Computed values

According to r2SCAN, a (001) film of ZrAg4 (about 14 Å thick ({110} on the underlying cubic axes)) has a work function of 3.41 eV.

According to vdW-DF3-opt1, Pd<sub>14</sub>CuBi [#38] has a density of states within about 0.4 eV of the Fermi level of 1.368 states/eV per atom.

At the MGGAC level, In substituting for Ga in RuGa [P4/mmm] (under -1.5% of biaxial strain in the (001) plane, 12.5% In) shows a density of states within about 0.4 eV of the Fermi level of 0.779 states/eV per atom.

At the r2SCAN level, a (100) film of Fr4OCl2 (about 14 Å thick (on the ordered crystal's own axes), with Rb for the outermost Fr) shows an ionization potential of 2.09 eV.

According to PBEsol, Cu2BiO4 [I41/a] has a calculated band gap of 0.00 eV.

At the LAK level, the (100) facet of In<sub>3</sub>PAs<sub>2</sub> [#44] (8.5 Å film) shows an ionization potential of 5.33 eV.

At the r2SCAN level, a neutral Ag interstitial in SrAg7Zn5 [C2] (26-atom cell) shows a largest shift of a host atom of 1.436 Å.

At the HSE06 level, the (10-10) facet of Mg<sub>6</sub>Rh<sub>2</sub>Pd [#164] (7.8 Å film) shows a density of states within about 0.2 eV of the Fermi level of 0.292 states/eV per atom.

According to PBEsol, Pd<sub>Pt</sub> in Ir<sub>2</sub>Pt [#139] (1 in 9) has a density of states within about 0.4 eV of the Fermi level of 1.195 states/eV per atom.

At the HSE06 level, the (311) facet of L12 TiPt<sub>3</sub> [#221] (4.7 Å film) (remark: doubtful: it includes the strain energy of another functional's geometry) shows a surface energy of 2.19 J/m².

At the HSE06 level, neutral V<sub>La</sub> in SrLaRu<sub>2</sub>Si<sub>2</sub> [#99] (24-atom cell) shows a density of states within about 0.4 eV of the Fermi level of 0.360 states/eV per atom.

According to r2SCAN, Na<sub>Cr</sub> in rock-salt chromium nitride [#225] (1 in 16) (remark: not the ground state; doubtful) has a net spin moment of the cell of 42.48 μB.

At the HISS+SOC level, CdSbSe<sub>2</sub>I [#12] shows a calculated band gap of 1.93 eV.

At the rMS-RPBEl level, the (110) surface of Pt3Ag5 [P4/mmm] (9.9 Å film) shows a work function of 4.56 eV.

At the rev-vdW-DF2 level, the (0001) facet of Mg<sub>3</sub>Zr<sub>4</sub> [#176] (9.9 Å film) shows a work function of 4.15 eV.

At the PET-OMat-S (machine-learned potential) level, TiMnIrSn [#216] shows a bulk modulus of 206 GPa.

At the r²SCAN+rVV10 level, neutral V<sub>Ni</sub> in Ni<sub>2</sub>H [#164] (27-atom cell) shows a density of states within about 0.4 eV of the Fermi level of 0.913 states/eV per atom, a spin polarisation near the Fermi level of -58.25 % and a largest spin moment on one atom of 0.558 μB.

At the PET-MAD-S 1.6 (machine-learned potential) level, the (10-10) facet of AuCu<sub>5</sub> [#189] (3.9 Å film) shows a surface energy of 1.67 J/m².

According to HSE06, the (110) facet of RuPtNiAl<sub>3</sub> [#99] (8.6 Å film) (remark: doubtful: it includes the strain energy of another functional's geometry) has a surface energy of 1.77 J/m².

According to HSE06, Al<sub>Ga</sub> in AuGaS<sub>2</sub> [#9] (1 in 8) has a calculated widest gap near the Fermi level of 2.358 eV and a calculated gap between filled and empty levels of 2.358 eV.

At the AM05 level, neutral Au<sub>Ag</sub> (next to 9 Ag and 3 Au) in Au<sub>2</sub>Ag<sub>2</sub>In [#160] (35-atom cell, from the pure elements) (remark: doubtful: it includes the strain energy of another functional's geometry) shows a formation energy of -0.07 eV.

At the AM05 level, Ag substituting for Pt in Pt2Sn3 [P63/mmc] (25% Ag) shows a density of states within about 0.4 eV of the Fermi level of 0.352 states/eV per atom.

According to HSE06, Zr<sub>2</sub>PtGa<sub>2</sub> [#127] has a calculated band gap of 0.00 eV.

At the r²SCAN+D3(BJ) level, the (010) facet of Y<sub>2</sub>RhSi<sub>2</sub> [#12] (8.3 Å film) shows a density of states within about 0.2 eV of the Fermi level of 0.657 states/eV per atom.